DFT results

tetragonal Ga2SiS in I-42d, no. 122, pair: S Si by PET-MAD, in a cluster expansion on structures that the potential relaxed and DFT didn't → disordering temperature T_dis (MLIP-CE) 1010 K, complete disordering temperature (MLIP-based cluster expansion) 1030 K, fraction of antisite defects at 1000 K (ML potential cluster expansion) 29.9 %, cluster-expansion ordering energy based on a machine-learned interatomic potential 62 meV/atom
cubic Al2Ni6Lu3 in Im-3m, no. 229, pair: Al Ni by PET-OMATPES, in a cluster expansion on structures that the potential relaxed and DFT didn't → disordering temperature T_dis (MLIP-CE) 2700 K, fraction of antisite defects at 1000 K (ML potential cluster expansion) 0.2 %, cluster-expansion ordering energy based on a machine-learned interatomic potential 98 meV/atom
monoclinic Zr4HfO in C2/c, no. 15, pair: Hf Zr by PET-MAD, in a cluster expansion on structures that the potential relaxed and DFT didn't → disordering temperature T_dis (MLIP-CE) 460 K, complete disordering temperature (MLIP-based cluster expansion) 2730 K, fraction of antisite defects at 1000 K (ML potential cluster expansion) 56.7 %, cluster-expansion ordering energy based on a machine-learned interatomic potential 18 meV/atom